Computed values

r2SCAN with semicore states gives an O atom (bonded to 1 In and 2 Ga at 1.81 to 2.28 Å) in amorphous oxide of In and Ga in the atomic ratio 1:5 (no defects, quench #3) (remark: such values missed their lab check; a learned potential made the glass; the sign means little, as η is near 1) a quadrupole coupling C_Q of ¹⁷O of 5.40 MHz.

LAK on r2SCAN geometries gives an O atom (bonded to 2 In and 1 Ga at 1.84 to 2.18 Å) in amorphous oxide of In and Ga in the atomic ratio 1:2 (no defects, quench #5) (remark: such values missed their lab check; a learned potential made the glass) a quadrupole coupling C_Q of ¹⁷O of 5.68 MHz.

HSE06 on r2SCAN geometries gives an O atom (bonded to 4 In; 3.35 Å from the defect) at interstitial H (charge -1; as H on metal; nearest metals In at 1.7 Å, Zn at 2.2 Å, Ga at 3.0 Å, In at 3.1 Å and In at 3.5 Å) in amorphous InGaZnO_x (In/Ga/Zn molar ratio 10/1/1) (remark: such values missed their lab check; a learned potential made the glass; usually not the lowest form at this charge; includes a lasting rearrangement of the glass; the sign means little, as η is near 1) a quadrupole coupling C_Q of ¹⁷O of 1.31 MHz.

r2SCAN predicts that an O atom (bonded to 2 Ga and 1 Zn; to 3 Ga without the defect; 2.92 Å from the defect) at an O vacancy (charge 0; the missing O was bonded to 2 Ga and 1 Zn; nearest metals Ga at 1.3 Å, Zn at 1.8 Å, Ga at 2.4 Å, Ga at 2.9 Å and Zn at 3.5 Å) in amorphous oxide of Ga and Zn in the atomic ratio 5:1 (remark: such values missed their lab check; a learned potential made the glass) has a quadrupole coupling C_Q of ¹⁷O of 4.59 MHz and a field-gradient asymmetry η of 0.75.

r2SCAN with semicore states predicts that an O atom (bonded to 3 Ga at 1.82 to 1.88 Å) in amorphous oxide of In and Ga in the atomic ratio 1:1 (no defects, quench #8) (remark: such values missed their lab check; a learned potential made the glass) has a quadrupole coupling C_Q of ¹⁷O of 5.42 MHz.

r2SCAN with semicore states predicts that an O atom (bonded to 3 In and 1 Ga at 2.05 to 2.53 Å) in amorphous oxide of In and Ga in the atomic ratio 2:1 (no defects, quench #6) (remark: such values missed their lab check; a learned potential made the glass) has a quadrupole coupling C_Q of ¹⁷O of 4.16 MHz.

LAK on r2SCAN geometries predicts that an O atom (bonded to 1 In and 2 Ga; 2.88 Å from the defect) at an O vacancy (charge 0; the missing O was bonded to 2 Ga and 1 Zn; nearest metals Ga at 1.6 Å, Ga at 1.7 Å, Zn at 2.7 Å, Ga at 3.4 Å and Zn at 3.5 Å) in amorphous In-Ga-Zn oxide (In:Ga:Zn = 2:3:1) (remark: such values missed their lab check; a learned potential made the glass) has a quadrupole coupling C_Q of ¹⁷O of 3.38 MHz.

HSE06 on r2SCAN geometries predicts that an O atom (bonded to 4 Zn; 3.65 Å from the defect) at interstitial H (charge -1; as H on metal; nearest metals Zn at 1.7 Å, Zn at 1.7 Å, Zn at 1.7 Å, Zn at 3.3 Å and Zn at 3.4 Å) in amorphous In-Zn oxide (In:Zn = 1:5) (remark: such values missed their lab check; a learned potential made the glass; usually not the lowest form at this charge) has a quadrupole coupling C_Q of ¹⁷O of 3.45 MHz.